Computed values

Be1 Cd1 S2 (space group #26), V_Be migration, ion charge: 2, path: the easiest that leads in all three directions / r2SCAN on a learned potential's paths / 3D migration barrier via the mobile ion's own sites only: 4.21 eV
Ge3Si (space group P-4m2), Ge migration by the vacancy mechanism, path: the easiest that leads in all three directions / r2SCAN on a learned potential's paths / 3D migration barrier via the mobile ion's own sites only: 2.42 eV